Compound  System  Functional  Remark  Result
the gas-phase ion-pair formation e⁻ + Ti(NMe2) → Ti⁻ + NMe2⁺ (rearranged) + e⁻  -  PBE0-D3(BJ)//ωB97X-D3(BJ)  not checked against measurements; a ground state's spin is unsure  thermochemical threshold energy at 0 K 8.60 eV
bare (0001)-oriented Ru  band of the Mo-Cl stretch of Cl bonded to Mo (mixed with the Ru-O stretch of O bonded to Mo and Ru; one mode per cell) at the reacting site before the step MoO2Cl* → MoO2* + Cl* (earlier: MoO2Cl2 dissociates at its bond to Cl), 1.0 nm² surface cell  PBEsol  such values missed their lab check in r2SCAN+rVV10  harmonic wavenumber 408 cm-1
Ge(100)-(2×1):H with one H per dimer atom  etch step (*Ge)Ge(OH)3 + H2O(g) → *GeH + Ge(OH)4(g) (H2O breaking the last Ge-Ge back bond; once the site has reacted with 2 H2O), cell area 1.28 nm²  HSE06-D3(BJ)//r2SCAN+rVV10 with a ωB97M-V cluster correction  r2SCAN+rVV10 missed its lab check on barriers  activation barrier (from the adsorbed state) 1.72 eV; transition-state energy (relative to the separated reactants) 1.29 eV
the reaction ZrCpCl3* → ZrCpCl2* + Cl* on Al-terminated D023-ZrAl3(110)  -  rev-vdW-DF2  this method missed its lab check  activation barrier from the adsorbed reactant 0.10 eV; energy of the transition state relative to the gas-phase reactant -1.54 eV